DFT results

gas-phase dissociative electron attachment e⁻ + SiMe3(dmp) → SiMe2(dmp)⁻ + CH3, dmp: 3-dimethylaminopropyl; r2SCAN-D4//ωB97X-D3(BJ) (remark: not checked against measurements); thermochemical threshold at 0 K 2.82 eV